Calculations on the (100) face of CrCoSi (Pnma) (Cr-terminated, with Co beneath, from the bulk band edges) with r²SCAN yield an electron affinity of 3.67 eV.
With r2SCAN+rVV10, we obtain for the (010) face of Nd7S6Cl9 (P2/c) (terminated by 2 Cl, with 2 Cl and 2 Cl beneath, from the bulk band edges) (remark: 4f levels left out) an electron affinity of 3.80 eV.
With HSE06, we obtain for the (11-20) face of Sr4NiO6 (R-3c) (terminated by 2 Sr, with 2 O beneath, from the bulk band edges) an electron affinity of 1.53 eV.
Calculations on the (100) face of Al3O3N (Pnma) (terminated by half a layer of Al2O2, with AlON beneath, from the bulk band edges) with r²SCAN yield an electron affinity of 0.90 eV.
With r²SCAN, we obtain for the (001) face of low-temperature monoclinic BaBiO3 (P2_1/c) (terminated by 2 O, with 2 Bi beneath, from the bulk band edges) an electron affinity of 4.36 eV.
Calculations on the (110) face of ZnPdPt2O6 (Cmmm) (terminated by half a layer of ZnPt, with 2 O beneath, from the bulk band edges) with r²SCAN yield an electron affinity of 4.20 eV.
Calculations on the (201) face of Sb2Se3 (C2/m) (Se-terminated, with Se, Sb, Sb and Se beneath, from the bulk band edges) with HSE06 yield an electron affinity of 4.69 eV. In experiments on Sb2Se3 (Pnma), the electron affinity is 4.15 eV.
With HSE06, we obtain for the (001) surface of K3BP2 (C2/c) (ending in K over P, from the bulk band edges) an electron affinity of 0.21 eV.
Calculations on the (110) face of ordered Mg0.25Zn0.75S (I-42m) (Zn2S2-terminated, with MgZnS2 beneath, from the bulk band edges) with HSE06 yield an electron affinity of 3.45 eV.
Calculations on the (010) face of C10H18N2O7 (Pc) (terminated by H (out of CHO), with O (out of CO), HO (out of H2O), H (out of H2O), CH, C (out of CO), CO (out of CHO) and C beneath, from the bulk band edges) with r2SCAN+rVV10 yield an electron affinity of 1.59 eV.
Calculations on the (001) surface of AgMnSnS4 (Imma) (ending in Ag over 2 S, from the bulk band edges) with HSE06 yield an electron affinity of 5.28 eV.
Calculations on the (110) face of Sr4BiAsO (I4mm) (terminated by half a layer of Sr, with Sr2BiAsO beneath, from the bulk band edges) with r2SCAN+rVV10 yield an electron affinity of 1.05 eV.
Calculations on the (311) face of Cu2ZnO4 (Fd-3m) (terminated by O (out of 3 O), with Cu beneath, from the bulk band edges) with r²SCAN yield an electron affinity of 6.63 eV.
With r2SCAN+U, we obtain for the (110) face of Ba2TiVO6 (I4/mmm) (Ba2O2-terminated, with TiVO4 beneath, from the bulk band edges) an electron affinity of 1.45 eV.
Calculations on the (010) face of RuSbTe (P2_1) (Sb-terminated, with Ru beneath, from the bulk band edges) with r²SCAN yield an electron affinity of 4.12 eV.
With HSE06, we obtain for the (001) face of cryolite-type Na3GaF6 (Na-terminated, with F beneath, from the bulk band edges) an electron affinity of 0.54 eV.
With r²SCAN, we obtain for the (010) face of Y3BiO7 (P-1) (O-terminated, with O and 2 O beneath, from the bulk band edges) an electron affinity of 4.21 eV.
With r²SCAN, we obtain for the (10-11) face of AlGeP (P3m1) (Al-terminated, with P beneath, from the bulk band edges) an electron affinity of 4.54 eV.
With HSE06, we obtain for the (001) surface of Nb2P4O15 (P21) (ending in O over O, O, O and Nb, from the bulk band edges) an electron affinity of 4.35 eV.
With r²SCAN, we obtain for the (001) face of La2Mn2O3Se2 (I4/mmm) (terminated by half a layer of Se, with La beneath, from the bulk band edges) an electron affinity of 3.91 eV.
With r²SCAN, we obtain for the (01-12) surface of ScIn(BO3)2 (R-3) (ending in half a plane of O over half a plane of B2O2, half a plane of O and ScIn, from the bulk band edges) an electron affinity of 3.36 eV.
With HSE06, we obtain for the (103) face of stannite Ag2CdSnS4 (S-terminated, with Sn beneath, from the bulk band edges) an electron affinity of 4.94 eV.
Calculations on the (010) face of Sb2SeS2 (Pnma) (Sb2SeS2-terminated, with Sb2SeS2 beneath, from the bulk band edges) with HSE06 yield an electron affinity of 3.93 eV.
Calculations on the (001) face of VMoO5 (P4/n) (O-terminated, with V and 4 O beneath, from the bulk band edges) with HSE06 yield an electron affinity of 5.45 eV.
With r2SCAN+rVV10, we obtain for the (10-14) face of ordered Mg0.5Hg0.5Se (R3m) (terminated by half a layer of MgHg, with Se beneath, from the bulk band edges) an electron affinity of 5.54 eV.
With r²SCAN, we obtain for the (101) face of Ba2ZnF6 (I4/mmm) (terminated by half a layer of F, with Ba beneath, from the bulk band edges) an electron affinity of 1.37 eV.
With r2SCAN+rVV10, we obtain for the (10-1) surface of BaGeS3 (P21/c) (ending in BaS over S, from the bulk band edges) an electron affinity of 2.44 eV.
Calculations on the (100) face of MnRh2O4 (Fd-3m) (terminated by half a layer of Mn, with 2 O beneath, from the bulk band edges) with HSE06 yield an electron affinity of 2.54 eV.
Calculations on the (100) face of TiGeVO6 (P4_2nm) (terminated by 3 O, with TiGeV beneath, from the bulk band edges) with HSE06 yield an electron affinity of 5.33 eV.
With HSE06, we obtain for the (110) face of inverse spinel MgFe2O4 (Imma) (terminated by half a layer of Fe, with MgFeO4 beneath, from the bulk band edges) an electron affinity of 3.52 eV.
With r2SCAN+rVV10, we obtain for the (100) surface of AuGa5Te8 (C2) (ending in half a plane of Te over Ga, from the bulk band edges) an electron affinity of 4.75 eV.
Calculations on the (110) face of Ca2Sn3O8 (C2/m) (O-terminated, with O and Ca beneath, from the bulk band edges) with r²SCAN yield an electron affinity of 3.61 eV.